Within r²SCAN+rVV10, the band of the Hf-O stretch of O bonded to Hf and In (mixed with the motion of the slab's own bonds; one mode per cell) at the reacting site after the step Hf-O-H* + InMe3 → Hf-O-InMe2* + CH4 (earlier: HfCl4 binds at O-H and loses Cl as HCl, then H2O replaces the grafted group's Cl with OH, releasing HCl (three times)) on α-cristobalite SiO2(101) with 4.9 single silanols per nm² (1.6 nm² cell) (remark: the product may have lower forms; less sure, as it couples to atoms that were held) is found to have a relative weight of the specified vibration in the band of 42 %.